Computed values

PET-MAD-S 1.6 (machine-learned potential) predicts that SrCoO6At [P312] has a bulk modulus B of 99 GPa. DFT (PBEsol) predicts that B2 PtAl [No. 221] has a bulk modulus B of 202 GPa. PET-OMAD-S+D3(BJ) (machine-learned potential) predicts that CsK₄H₅ [No. 12] has a bulk modulus B of 13 GPa. DFT (PBEsol) predicts that Ga₆P₅As [No. 157] has a bulk modulus B of 82 GPa. DFT (PBEsol) gives TaCuZn₂ [No. 99] a bulk modulus B of 145 GPa. DFT (PBEsol) predicts that Sr₃Mg₃Sn₂O [No. 1] has a bulk modulus B of 36 GPa. DFT (PBEsol) gives Zr4CuSe4S4 [F-43m] a bulk modulus B of 69 GPa. MACE-MPA-0 (machine-learned potential) predicts that LaSc2Al3 [P4/mmm] has a bulk modulus B of 67 GPa.